First-principles data

| compound | case | theory | remark | result |
|---|---|---|---|---|
| thermal NiSi ALD on Ni/Si-terminated NiSi(111) using Ni(iPr-dad)2/SiH2Cl2 cycles | doses: 10 Pa for 2 s then 100 Pa for 10 s, with 5 s purges, iPr-dad: 1,4-diisopropyl-1,4-diazabutadiene | a mean-field microkinetic model on rev-vdW-DF2 (worse than guessing on published processes) | this model missed its lab check; growth from the precursor alone may be false; the model has no sink for the precursor's carbon, so any that stays limits growth; some by-products' volatility is assumed; no growth of NiSi, with solid Si3N4 favoured; that may be false, as this functional puts deposition too far uphill; not yet steady | net number of Ni atoms deposited per unit area per cycle at 100 °C 0.00 atoms/nm²; net number of Si atoms deposited per unit area per cycle at 100 °C 0.00 atoms/nm² |
| thermally activated (plasma-free) ALD of NiSi2 on NiSi2(111) with Si termination, exposures in the order Ni(PF3)4, SiHCl3, H2 | doses: 10 Pa for 2 s then 100 Pa for 10 s then 100 Pa for 10 s, with 5 s purges | a mean-field microkinetic model on rev-vdW-DF2 (worse than guessing on published processes) | this model missed its lab check; saturation is unsure, as dense layers rebuild the surface; no growth of NiSi2; that may be false, as this functional puts deposition too far uphill | net number of Ni atoms deposited per unit area per cycle at 400 °C 0.00 atoms/nm²; net number of Si atoms deposited per unit area per cycle at 400 °C 0.00 atoms/nm² |